Computed values

r²SCAN gives NbN [Fm3̄m] ([100] tensile deformation with full transverse and shear relaxation) (remark: in r2SCAN the structure is unstable, or nearly so, even before it's strained) a small-strain Young's modulus of 649 GPa.

GGA-PBEsol predicts that Co [P6₃/mmc] (compression ∥ [101̄0], all other σ_ij = 0) has a small-strain Young's modulus of 318 GPa.